Formula & Space group & Case & Method & Result \\
\hline
monoclinic Se$_6$Sn$_2$Ta & C2/m, no. 12 & - & rVV10 & minimum optical phonon frequency ω$_{min}$ at the Γ point (imaginary modes negative) -68.05 1/cm \\
tetragonal Co$_3$Ni$_2$Pd & P4/mmm, no. 123 & - & PET-OMat-S (machine-learned potential) & C$_{44}$ 121.5 GPa; VRH Poisson's ratio 0.288; polycrystalline longitudinal elastic wave velocity v$_l$ 5.579 km/s; isotropic aggregate V$_S$ 3.046 km/s; elastic Debye temperature θ$_D$ 445.6 K \\
tetragonal CoMn$_2$Zn & P4mm, no. 99 & - & PBEsol+DMFT & largest screened d-shell local moment in the paramagnetic phase 1.905 μB; largest instantaneous d-shell magnetic moment 2.627 μB \\
trigonal MoNbTe$_8$W$_2$ & P3m1, no. 156 & - & r2SCAN+rVV10 & average DOS within approximately ±0.4 eV of the Fermi level 0.300 states/eV per atom \\
monoclinic Al$_2$GaN$_4$Sc & Pm, no. 6 & - & PBEsol & formation energy from the elements -1.27 eV per atom \\
VNbO4 & C2/m & (001) surface, 12.5 Å film & HSE06 & highest spin moment of any atom 1.607 μB \\
Nb3TiC2Ge2 & P3m1 & - & r²SCAN & average DOS within approximately ±0.4 eV of the Fermi level 0.448 states/eV per atom \\
cubic perovskite O$_3$SiSr & - & Nb$_{\mathrm{Si}}$ center, 7.14% Nb substitution & r²SCAN & total spin magnetic moment of the cell 1 μB; highest spin moment of any atom 0.553 μB \\
trigonal Ga$_5$InN$_5$Sb & P3m1, no. 156 & P$_{\mathrm{N}}$ center (site 3 of 5), 1 of 15 replaced & SOGGA & average DOS within approximately ±0.4 eV of the Fermi level 0.129 states/eV per atom \\
rhombohedral CrF$_6$Mg & R-3, no. 148 & - & LDA+U & theoretical electronic gap between occupied and empty levels 1.305 eV \\
monoclinic HgS$_2$Te$_3$Zn$_4$ & Cm, no. 8 & neutral V$_{\mathrm{S}}$ center (next to 4 Zn), 30-atom host supercell, chemical potentials taken from the elemental phases & PBEsol & energy of formation 3.38 eV \\
tetragonal AlPdRhZn(110) & P4mm, no. 99 & 6.4 Å thick film & PBEsol & average DOS within approximately ±0.2 eV of the Fermi level 0.389 states/eV per atom \\
InAl5N3P3 & P3m1 & Ge substituting for P (next to 3 Al and 1 In), 1 in 12 & HSE06 & average DOS within approximately ±0.4 eV of the Fermi level 0.067 states/eV per atom \\
ZnHgSSe & Cc & - & PBEsol & formation energy from the elements -0.45 eV per atom \\
orthorhombic In$_2$STe(110) & Pmn2$_1$, no. 31 & 9.4 Å thick film & AM05 & EA 4.13 eV \\
tetragonal AgCuHf$_2$ & P4mm, no. 99 & Zn$_{\mathrm{Ag}}$ center, 1 of 8 replaced & SevenNet-0 (machine-learned potential) & energy of substitution 0.07 eV \\